DFT results

Ca3Bi2Ge3O12 [Ia-3d] / DD-r2SCANH with spin-orbit coupling / theoretical band gap: 4.56 eV
ferropseudobrookite (iron dititanate) / a learned potential, harmonic, on a structure that the potential relaxed and DFT didn't / lowest Γ-point optical phonon frequency from a machine-learned potential (negative if imaginary): 100 cm^-1 / MLIP highest zone-center phonon frequency without the non-analytical correction: 778 cm^-1 / MLIP-predicted frequency of the softest cell-doubling mode (negative for an unstable mode): 62 cm^-1 / imaginary soft-mode frequency from an ML potential (most negative value, 0 if none): 0 cm^-1 / highest phonon frequency from a machine-learned interatomic potential: 869 cm^-1 / first moment of the normalised phonon DOS from a machine-learned potential: 379.5 cm^-1